Calculated properties

- wurtzite AlSb in P63mc, (10-10) surface, 3.8 Å film: DFT (PBE) electron affinity 3.41 eV; vs lab value: AlSb (zincblende, F-43m): electron affinity 3.65 eV